First-principles data

Hf2SrBaO6 (I-42m, tetragonal) by RPBE -> theoretical smallest direct gap 4.128 eV
B2 RbI by GGA-PBE -> theoretical smallest direct gap 3.671 eV [experiment: RbI (rocksalt, Fm-3m): band gap 6.1 eV]
Ge3Si3P4As2, sheet, biaxial strain ε∥ = +1% by HSE06@PBE -> theoretical smallest direct gap 2.479 eV
TiMo3S6Se2, sheet, +1% biaxial strain in its plane by HSE (remark: doubtful: the step to a band edge, which was taken from another method's bands, may not hold here) -> theoretical smallest direct gap 0.516 eV
ordered In1.5Ga0.5O3 (R3, rhombohedral), -3% isotropic strain within the (0001) plane by HSE06@PBE -> theoretical smallest direct gap 3.119 eV
Sn2ZnMgO6 (R3, rhombohedral), -1.2% isotropic strain within the (0001) plane by PBE+D3(BJ) -> theoretical smallest direct gap 1.914 eV
ordered MoS0.5Se1.5 (P3m1, trigonal) by HSE06@PBE -> theoretical smallest direct gap 1.731 eV
ordered Sc0.8In0.2N (R-3m, rhombohedral) by LDA (VWN) -> theoretical smallest direct gap 1.294 eV